Computed values

BaTe₃ (P-42₁m, #113), temperature: 300 / Boltzmann equation in r2SCAN+rVV10 / mean lattice thermal conductivity in r2SCAN with dispersion forces at 300 K 0.84 W/(m K)